DFT results

With HSE06, we obtain for ordered Cs$_{1.5}$K$_{1.5}$Ba$_{2}$TaO$_{6}$ (Cm) a calculated electronic band gap of 4.0 eV.
With HSE06, we obtain for Ba$_{2}$ZnAs$_{2}$S$_{6}$ (P2$_{1}$) a calculated electronic band gap of 2.7 eV.
With HSE06, we obtain for GeSb$_{2}$O$_{6}$ (P312) a calculated electronic band gap of 2.8 eV.
With r²SCAN, we obtain for Mn$_{8}$Co$_{15}$AuSn$_{8}$ (F-43m) a calculated electronic band gap of 0.0 eV.
Calculations on Pt$_{2}$Bi$_{3}$ (R-3) with r²SCAN yield a calculated electronic band gap of 0.0 eV.
With HSE06+D3, we obtain for AgCuCdSiTe$_{4}$ (I-4) a calculated electronic band gap of 1.3 eV.
Calculations on SeO$_{2}$ (P2$_{1}$2$_{1}$2$_{1}$) with r²SCAN+rVV10 yield a calculated electronic band gap of 3.4 eV.
Calculations on Cu3Be3AlSiTe8 (P-4) with HSE06 yield a calculated electronic band gap of 1.2 eV.
With HSE06, we obtain for Li$_{2}$H$_{4}$SeO$_{6}$ (C2/m) a calculated electronic band gap of 4.8 eV.
Calculations on Hg3InAs3Se9 (I222) with r²SCAN+rVV10 yield a calculated electronic band gap of 1.8 eV.
With r²SCAN+rVV10, we obtain for NaThIr3Si3 (P4/nmm) a calculated electronic band gap of 0.0 eV.
With HSE06, we obtain for ordered SnSe$_{0.5}$S$_{0.5}$ (R3m) a calculated electronic band gap of 0.6 eV.
Calculations on (As$_{4}$SeS$_{2}$)(As$_{4}$S$_{3}$)$_{2}$ (P-1) with an optimally tuned hybrid with spin-orbit coupling yield a calculated electronic band gap of 3.2 eV.
Calculations on anorpiment (As$_{2}$S$_{3}$) with an optimally tuned hybrid with spin-orbit coupling yield a calculated electronic band gap of 3.0 eV. Experiment gives As2S3 (phase not stated) a band gap of 2.6 eV.
With r²SCANh, we obtain for BiAl(BO3)2 (#148) a calculated electronic band gap of 5.5 eV.
With HSE06, we obtain for HgBeTe2 (mercury beryllium telluride) (#112) a calculated electronic band gap of 1.6 eV.